DFT results

zinc-blende GaAs (space group F-43m), Ga on As's site next to Si on As's site, charge +1, spin 1, about Cs symmetry, nucleus: As with 4 Ga at 2.45 to 2.48 Å, 3.88 Å from the atom with the most spin, mean of 2 alike by HSE06 (remark: the ground state is unsure) => CQ(⁷⁵As) 29.1 MHz, EFG asymmetry parameter η 0.29, N↑ − N↓ in the atom's Voronoi cell 0.039 electrons, s contribution to the site's PAW-sphere spin magnetisation 0.002 electrons, local p-channel spin population (PAW-sphere projection) 0.021 electrons, d-projected spin magnetization within the atom's PAW sphere 0.001 electrons